DFT results

At the r²SCAN+rVV10 level, melt-quenched amorphous Ta0.68Hf0.18Y0.14O2.27 (remark: a learned potential made the glass) shows an ion-clamped dielectric constant of 4.24 and a static relative permittivity of 18.7.
At the r²SCAN+rVV10 level, amorphous Hf57La43 oxide (remark: a learned potential made the glass) shows a Cahill-Pohl minimum thermal conductivity at room temperature of 0.78 W/m-K, a glass-limit thermal conductivity from Cahill's formula for T ≫ ΘD of 0.85 W/m-K, a longitudinal wave velocity of 4.42 km/s and a transverse sound velocity of 2.24 km/s.
At the r²SCAN+rVV10 level, amorphous As32Se68 (remark: a learned potential made the glass) shows a mean Born charge of As of 1.75 e and a mean Born charge of Se of -0.82 e.
According to HSE06, melt-quenched amorphous Si0.58La0.24Al0.18O1.79 (remark: a learned potential made the glass) has a calculated gap with tail states of 5.777 eV.
At the r²SCAN+rVV10 level, amorphous Zr73La21Ti6 oxide (remark: a learned potential made the glass) shows a cv (harmonic, 500 K) of 0.505 kJ/(kg K) and a cv (harmonic, 600 K) of 0.520 kJ/(kg K).
At the r²SCAN+rVV10 level, amorphous Ge34Se42Te24 (remark: a learned potential made the glass; this method failed its lab check; its conductivities tend to be low) shows an Allen-Feldman thermal conductivity at room temperature of 0.140 W/m-K and a thermal diffusivity (300 K) of 0.112 mm²/s.
According to r²SCAN+rVV10, melt-quenched amorphous In0.6Sn0.4O1.7 (remark: a learned potential made the glass; this method failed its lab check; its conductivities tend to be low) has a vibrational thermal conductivity at 600 K in the Allen–Feldman model of 0.917 W/m-K.
According to r²SCAN+rVV10, melt-quenched amorphous Si0.9Ge0.1O2 (remark: a learned potential made the glass) has an ion-clamped dielectric constant of 2.15 and a static relative permittivity of 3.87.
According to r2SCAN, a-Cu35Zr65 (remark: a learned potential made the glass; not converged) has a Seebeck coefficient α (T = 300 K) of 3.0 μV/K.
At the r²SCAN+rVV10 level, melt-quenched amorphous Zn0.54Ge0.3Sn0.16O1.46 (remark: a learned potential made the glass) shows an ion-clamped dielectric constant of 3.77 and a static relative permittivity of 12.0.
At the r²SCAN with HSE06's shift level, melt-quenched amorphous Ta0.63La0.37O2.13 (remark: a learned potential made the glass) shows a calculated Tauc bandgap Eg of 4.960 eV and a n(633 nm) of 2.082.
According to r²SCAN+rVV10, melt-quenched amorphous La0.52Hf0.48O1.74 (remark: a learned potential made the glass; this method failed its lab check; its conductivities tend to be low) has a vibrational thermal conductivity at 100 K in the Allen–Feldman model of 0.404 W/m-K, a vibrational thermal conductivity at 150 K in the Allen–Feldman model of 0.536 W/m-K, a vibrational thermal conductivity at 200 K in the Allen–Feldman model of 0.628 W/m-K, a vibrational thermal conductivity at 250 K in the Allen–Feldman model of 0.691 W/m-K, a vibrational thermal conductivity at 400 K in the Allen–Feldman model of 0.785 W/m-K and a vibrational thermal conductivity at 500 K in the Allen–Feldman model of 0.813 W/m-K.